Calculations on Pb₃Cd₂Se₅ (010) (C2/m) (6.0 Å film) with LDA yield a theoretical Eg of 1.1 eV.

Calculations on a sheet of AlNbN2Br2 (Pm) (2 layers) with HSE06@PBE yield a theoretical Eg of 2.3 eV.

With r2SCAN+rVV10, we obtain for the (100) surface of GeSiN2O (P21) (9.6 Å film) a theoretical Eg of 3.4 eV.

Calculations on ScBiO₃ (R3c) with MS2 yield a theoretical Eg of 3.1 eV.

With HSEsol, we obtain for a two-dimensional crystal of WSTe (R3m) (1 layer) a theoretical Eg of 1.8 eV.

With optB88-vdW, we obtain for GeSiO₄ (110) (I4₁md) (8.7 Å film) a theoretical Eg of 2.8 eV.

With r²SCAN, we obtain for Ba₄Si₃GeO₁₂ (P1) a theoretical Eg of 4.9 eV.

With GGA-PBEsol, we obtain for Cs₂PbSnCl₆ (Fm-3m) a theoretical Eg of 1.1 eV.

With rSCAN, we obtain for InGaBi₂ (P4₂/nmc) a theoretical Eg of 0.0 eV.

With PBE+D3(BJ), we obtain for GaAlN₂ (100) (Pmn2₁) (6.3 Å film) a theoretical Eg of 2.4 eV.

With GW (G0W0 from PBE), we obtain for GaScAl₂O₆ (R3) a theoretical Eg of 6.8 eV.

When bulk ZrO2 (tetragonal, P42/nmc) is measured, the band gap is 5.8 eV. With HSE06@PBE, we obtain for zirconium oxide (100) (P4₂/nmc) (9.0 Å film) a theoretical Eg of 4.9 eV.